First-principles data

Ba2PdSe (R-3m), neutral Pd-on-Se antisite, supercell size: 28 atoms, reference: pure elements by mBEEF (remark: doubtful: it includes the strain energy of another functional's geometry) → defect formation enthalpy ΔH_f 3.48 eV
TiNbAl6 (C2/m), neutral Al vacancy defect (next to 8 Al, 1 Nb and 3 Ti), supercell size: 24 atoms, reference: pure elements by r2SCAN → defect formation enthalpy ΔH_f 2.91 eV
PtPd5Ag4 (P4/mmm), neutral O at an interstitial site, supercell size: 40 atoms, reference: pure elements by SCAN+rVV10 (remark: doubtful: it includes the strain energy of another functional's geometry) → defect formation enthalpy ΔH_f 0.90 eV
Mg2Pd3Sn2 (R3m), neutral Mg-on-Pd antisite (site 1 of 3), supercell size: 28 atoms, reference: pure elements by HSE06 (remark: doubtful: it includes the strain energy of another functional's geometry) → defect formation enthalpy ΔH_f 2.25 eV
B2 ScIr, neutral Sc-on-Ir antisite, 32-site supercell, μ_Ir at the Ir-rich limit by r2SCAN → defect formation enthalpy ΔH_f 4.73 eV
Mg7In4Sn (P-3m1), neutral Mg-on-In antisite (site 1 of 2), supercell size: 48 atoms, reference: pure elements by PET-OMat-S (machine-learned potential) → defect formation enthalpy ΔH_f 0.26 eV
SrMg3Ag2 (P6/mmm), neutral N interstitial, 36-atom cell, from the pure elements by MACE-MPA-0 (machine-learned potential) → defect formation enthalpy ΔH_f -0.65 eV
KCr5S8 (C2/m), neutral S vacancy defect (site 2 of 4), supercell size: 28 atoms, reference: pure elements by r2SCAN (remark: not the ground state) → defect formation enthalpy ΔH_f 3.71 eV